Simulation summary

crystal  symmetry  case  theory  remark  result
Ga4NPAs2 (100)  No. 121  slab thickness = 10.6 Å  PBEsol  -  ionization potential 4.84 eV
ScNiAl4 (110)  No. 11  slab thickness = 11.4 Å  r2SCAN+rVV10  -  density of states within about 0.2 eV of the Fermi level 0.426 states/eV per atom
Na2LiWO3F3  R3  -  r2SCAN  -  energy of formation -2.75 eV per atom
Cu4In  No. 15  Sn incorporated on the In sublattice (Sn_In), substitution level 1/6  HSE06  -  density of states within about 0.4 eV of the Fermi level 0.232 states/eV per atom
CsCl-type AgCd  -  -  rev-vdW-DF2  -  density of states within about 0.4 eV of the Fermi level 0.257 states/eV per atom
Ti4AlGeC2  No. 187  Sb incorporated on the Ge sublattice (Sb_Ge), substitution level 1/4  LDA  -  density of states within about 0.4 eV of the Fermi level 0.413 states/eV per atom
AlGa3Si2O10  No. 8  -  r2SCAN  -  energy of formation -2.50 eV per atom
silicon disulfide (110)  No. 33  slab thickness = 13.9 Å  PBEsol  -  electron affinity 5.00 eV
Ca2CrNbO6  No. 14  -  HSE06  not the ground state  largest spin moment on one atom 2.571 μB
SrScPt2Ga2 (11-20)  No. 164  slab thickness = 8.8 Å  PBEsol  -  surface energy 1.33 J/m²
MnPt2Se6  -  sheet  r2SCAN  -  largest spin moment on one atom 3.373 μB
Pt3S2Se2Te2  No. 8  -  PBEsol  without LO-TO splitting  top optical phonon 326 cm⁻¹